Simulation summary

Cs2BaEuI6 (P2_1/c, #14) by PBE => magnetization M 0.70 Bohr magnetons per atom
YFe(BO3)2 (R-3, #148) by PBE => magnetization M 0.00 Bohr magnetons per atom
NaAgBi2O4 (C2, #5) by r2SCAN => magnetization M 0.00 Bohr magnetons per atom
Li2BeGeO4 (Pc, #7) by r2SCANh => magnetization M 0.00 Bohr magnetons per atom
C4H8S2 (P-1) by r2SCAN+rVV10 => magnetization M 0.00 Bohr magnetons per atom
FeSbO4 (I41md) by r2SCANh => magnetization M 0.00 Bohr magnetons per atom
Sm2Ti2O5S2 (I4/mmm, #139) by r2SCAN (remark: 4f moments left out) => magnetization M 0.00 Bohr magnetons per atom
BaZnSbH (P3m1, #156) by PBE => magnetization M 0.00 Bohr magnetons per atom